Benchmark for B2 TiNi (Pm-3m)

C12
- calculated, r²SCAN: 160 GPa
- calculated, GGA-PBE: 151 GPa
- calculated, MACE-MPA-0 (machine-learned potential): 134.7 GPa
- calculated, r²SCANh: 118 GPa
- calculated, r²SCAN+D3: 167 GPa
- calculated, rVV10: 153 GPa
- calculated, DFT-LDA: 186 GPa
- calculated, EAM (force field): 121.5 GPa
- calculated, PET-OMat-S (machine-learned potential): 141.8 GPa
- calculated, BLYP: 139 GPa
- calculated, vdW-DF2: 134 GPa
- calculated, HSE: 120 GPa
- calculated, GGA-PBEsol: 165.5 GPa
- calculated, MEAM (force field): 120.1 GPa
- experiment: 150 GPa (B2)

Bulk modulus
- calculated, rVV10: 162 GPa
- calculated, optB86b-vdW: 171 GPa
- calculated, revPBE+D3: 179 GPa
- calculated, MEAM (force field): 142.3 GPa
- calculated, GGA-PBE: 159.9 GPa
- calculated, GGA-PBEsol: 174.9 GPa
- calculated, MACE-MPA-0 (machine-learned potential): 138.7 GPa
- calculated, HSE: 154 GPa
- calculated, OFR2: 178 GPa
- calculated, rev-vdW-DF2: 169 GPa
- calculated, DFT-LDA: 191 GPa
- calculated, r²SCAN: 175 GPa
- calculated, r²SCAN+rVV10: 179 GPa
- calculated, r²SCAN+D4: 176 GPa
- experiment: 140 GPa (B2)

Density
- calculated, GGA-PBE: 6.491 g/cm³
- calculated, GGA-PBEsol: 6.764 g/cm³
- calculated, r²SCAN: 6.63 g/cm³
- experiment: 6.45 g/cm³ (high-temperature phase, Nitinol, near-equiatomic)
- experiment: 6.5 g/cm³ (β)